First-principles data

At the DFT (r2SCAN) level, K on Ti's site in amorphous TiN (mean over sites) (remark: not checked against measurements; a learned potential made the glass; some hops end in hardly any well; sites were chosen for an easy hop of the host's atom) shows a barrier to hop into a neighbouring Ti vacancy of 0.71 eV.

At the PBEsol on r2SCAN geometries level, Ga on Ti's site in amorphous Ti42Si8N50 (mean over sites) (remark: not checked against measurements; a learned potential made the glass; sites were chosen for an easy hop of the host's atom) shows a barrier to hop into a neighbouring Ti vacancy of 0.57 eV.

At the RPBE on r2SCAN geometries level, Ti-site Ga in amorphous Ti35Al15N50 (averaged over sites) (remark: not checked against measurements; a learned potential made the glass; some hops don't start from their lowest state; only 2 sites gave a value; sites were chosen for an easy hop of the host's atom) shows a barrier to hop into a neighbouring Ti vacancy of 0.39 eV.